Calculated properties

Task: estimate the r2SCAN result for BaFeSn3 [I4mm].
Answer: electrons per atom (filled shells, Ba 5p) 6.0, band centre from the Fermi level (filled shells, Ba 5p) -13.96 eV, electrons per atom (filled shells, Fe 3d) 6.8, band centre from the Fermi level (filled shells, Fe 3d) -2.44 eV, electrons per atom (filled shells, Sn 5s) 1.6 and band centre from the Fermi level (filled shells, Sn 5s) -7.31 eV

Task: estimate the HSE06 result for Ba5Sn2P6 [Pbam].
Answer: calculated band gap 0.8 eV

Q: What does r2SCAN+rVV10 give for Y6Ge2AsTe3 [C2/m]?
A: The absorption of a small sphere in water (400 to 700 nm) is 13 μm²/μm³ and the absorption of a small sphere in water (700 to 1350 nm) is 4.1 μm²/μm³.

Task: estimate the r2SCAN+U result for CrLaF7 [P2_1/c].
Answer: bulk over shear modulus 1.70, longitudinal sound speed 4.25 km/s, transverse sound speed 2.44 km/s, mean sound speed 2.71 km/s, Debye temperature 327 K and minimum lattice thermal conductivity 0.83 W/(m K)